Simulation summary

At the DFT-r2SCAN level, the (021) surface of BaIn2F8 [C2/m] shows a surface energy of 0.51 J/m2.

According to DFT-r2SCAN, the (201) α-VIr surface has a surface energy of 2.95 J/m2.

According to DFT-PBEsol, the (112) tetragonal Bi1 Sn2 Sr5 surface [I4/mcm] has a surface energy of 0.59 J/m2.

According to r2SCAN+rVV10, the (0001) trigonal Na1 Rh1 Se2 surface [P-3m1] (remark: may be polar) has a surface energy of 1.15 J/m2.

At the DFT-r2SCAN level, the (112) surface of orthorhombic ScC (scandium monocarbide) [Pnma] shows a surface energy of 1.74 J/m2.

According to r2SCAN+rVV10, the (21-30) surface of SrTaSe3 [P63/mmc] (remark: perhaps lowered by a distortion) has a surface energy of 0.32 J/m2.

According to r2SCAN+D4, the (11-26) rhombohedral S3 Sb4 surface [R-3m] (remark: perhaps lowered by a distortion) has a surface energy of 0.41 J/m2.

According to DFT-r2SCAN, the (100) orthorhombic Ga1 Rh1 Y1 surface [Pnma] has a surface energy of 1.46 J/m2.

According to DFT-r2SCAN, the (101) L10 FeAu surface has a surface energy of 1.29 J/m2.

At the DFT-r2SCAN level, the (001) surface of CrFe4 [Fmmm] shows a surface energy of 2.51 J/m2.

At the r2SCAN+rVV10 level, the (011) orthorhombic Ni3 W1 surface [Pmmn] (nonmagnetic calculation) shows a surface energy of 3.22 J/m2.

At the DFT-PBEsol level, the (10-10) surface of Ti5Si3C [P63/mcm] shows a surface energy of 2.27 J/m2.